Computed values

LAK on r2SCAN geometries run on amorphous InGaZnO4 of low density (5.53 g/cm³), Zn atom (bonded to 4 O and 1 H; to 4 O without the defect; 1.71 Å from the defect) at interstitial H (charge -1; as H on metal; nearest metals Ga at 1.6 Å, Zn at 1.7 Å, Ga at 3.1 Å, Ga at 3.1 Å and Ga at 3.1 Å) (remark: such values missed their lab check; a learned potential made the glass; usually not the lowest form at this charge) finished: ⁶⁷Zn quadrupolar coupling constant C_Q = 17.9 MHz
r2SCAN + T-matrix and Boltzmann transport run on cubic boron nitride (BN) (F-43m), H interstitial defect, charge state -1, free-carrier scattering neglected, defect concentration 1 × 10²⁰ cm⁻³ (remark: this method missed its lab check on dopants that give free carriers; the defect's scattering is probably a little low) finished: defect contribution to the mean phonon scattering rate at 3 THz = 0.18 ns⁻¹, defect contribution to the mean phonon scattering rate at 4 THz = 0.61 ns⁻¹, defect contribution to the mean phonon scattering rate at 6 THz = 4.3 ns⁻¹, defect contribution to the mean phonon scattering rate at 8 THz = 26 ns⁻¹, defect contribution to the mean phonon scattering rate at 12 THz = 210 ns⁻¹, defect contribution to the mean phonon scattering rate at 16 THz = 100 ns⁻¹
RPBE-D3//r2SCAN+rVV10 run on benzaldehyde adsorbed on Si(100)-(2×1), with one Cl on each dimer atom, coverage 0.85 per nm², reacted: its O on 1 Si, 1 of its C on 1 Si, inserted into a surface bond, and in the surface 1 Si-Si bond opened (remark: not checked against measurements; other products may be lower) finished: reactive adsorption energy from the gas (negative if exothermic) = -0.27 eV
B2GP-PLYP-D3(BJ)//ωB97X-D3(BJ) run on the gas-phase dissociation PtCl4 → PtCl3 + Cl (remark: not checked against measurements) finished: bond strength (BDE, 0 K) = 1.94 eV
r2SCAN+rVV10 run on bare (0001)-oriented cobalt surface, Si atom (in ClSi; bonded to Cl, and to 3 Co of the surface) of reacted Si2Cl6 (split into Cl3Si2 (on Co) and 3 × Cl (on Co)), adsorbed at an areal density of 1.19/nm² (remark: other products may be lower) finished: bonded Si–Cl distance = 2.04 angstrom, shortest Si–Co_surf bond distance = 2.15 angstrom, Si-Co bond length to surface (max) = 2.37 angstrom, vertical position with respect to the top non-H surface atom prior to adsorption = 1.7 angstrom
LAK on r2SCAN geometries run on amorphous oxide with a metal composition of In:Ga:Zn = 3:1:2, O atom (bonded to 1 In and 3 Zn; 3.05 Å from the defect) at interstitial H (charge -1; as a hydroxyl; nearest metals Zn at 2.2 Å, In at 2.4 Å, In at 2.6 Å, In at 2.7 Å and Ga at 3.0 Å) (remark: such values missed their lab check; a learned potential made the glass; metals trap two of the electrons, and in HSE06 such forms are almost never as stable as charge +1) finished: ¹⁷O C_Q = -1.62 MHz
collision theory for hard spheres 5 Å across run on the gas-phase oxidative addition IrCl(CO)2 + Si2H6 → Ir(SiH3)2Cl(CO)2 (remark: not checked against measurements; no saddle was found, and the real rate may be far lower; one step's saddle wasn't found in DFT; may be far slower at low pressure) finished: log10 of an upper limit on the rate constant (cm³ molecule⁻¹ s⁻¹) at 100 °C in the high-pressure limit = -9.5, log10 of an upper limit on the rate constant (cm³ molecule⁻¹ s⁻¹) at 200 °C in the high-pressure limit = -9.5, log10 of an upper limit on the rate constant (cm³ molecule⁻¹ s⁻¹) at 300 °C in the high-pressure limit = -9.4, log10 of an upper limit on the rate constant (cm³ molecule⁻¹ s⁻¹) at 400 °C in the high-pressure limit = -9.4
detailed balance with unit sticking on RPBE//rev-vdW-DF2 run on NiCp(NO) adsorbed on Ni/Si-terminated NiSi(010) (axes b < a < c) (remark: the same calculation in rev-vdW-DF2 missed its lab check on binding energies) finished: log10 of the desorption rate constant in s⁻¹ at 200 °C = 3.8, log10 of the desorption rate constant in s⁻¹ at 300 °C = 6.1, log10 of the desorption rate constant in s⁻¹ at 400 °C = 7.8